DFT results

gas-phase homolysis Zn(C3H5) → Zn + C3H5• (allyl) | B2GP-PLYP-D3(BJ)//ωB97X-D3(BJ) (remark: not checked against measurements) | bond dissociation energy D_0: 0.09 eV
removal of one oxygen atom from an isolated ReO(NH2) molecule to leave Re(NH2) | CCSD(T)//ωB97X-D3(BJ) (remark: not checked against measurements; some of this molecule's thresholds have a large triples correction) | bond dissociation energy D_0: 6.76 eV
gas-phase dissociation W(NtBu)(NMe2) → W(NtBu) + NMe2 | ωB97M-V//ωB97X-D3(BJ) (remark: not checked against measurements; a ground state's spin is unsure) | bond dissociation energy D_0: 3.35 eV
removal of one hydrogen atom from an isolated CH2FCH2 molecule to leave CH2FCH, parent molecule: 2-fluoroethyl radical | CCSD(T)//ωB97X-D3(BJ) (remark: not checked against measurements; a ground state's spin is unsure) | bond dissociation energy D_0: 4.63 eV